First-principles data

formula	space group	method	result
tetragonal Ac₂InLi₃Pb₄	P4̄m2	DFT (r2SCAN)	zz component of the Ac electric-field-gradient tensor in its principal axis system -8.07 ×10²¹ V/m²; Ac quadrupolar asymmetry parameter ηQ 0.69; zz component of the In electric-field-gradient tensor in its principal axis system -1.76 ×10²¹ V/m²; In quadrupolar asymmetry parameter ηQ 0.00; magnitude of the In quadrupole coupling constant 32.8 MHz; highest In NQR frequency 5.47 MHz
tetragonal CrPd₆Te	P4/mmm	DFT (r2SCAN)	g(EF) 0.98 per eV per atom
rhombohedral AgCl₃Na	R3̄c	DFT (r2SCAN)	zz component of the Na electric-field-gradient tensor in its principal axis system 0.98 ×10²¹ V/m²; Na quadrupolar asymmetry parameter ηQ 0.00; magnitude of the Na quadrupole coupling constant 2.47 MHz; highest Na NQR frequency 1.24 MHz; zz component of the Ag electric-field-gradient tensor in its principal axis system -0.43 ×10²¹ V/m²; Ag quadrupolar asymmetry parameter ηQ 0.00
tetragonal Ga₃NbPt₁₂	P4/mmm	DFT (r2SCAN)	ρλ figure of merit along the worst transport axis 25.3 ×10⁻¹⁶ Ω m²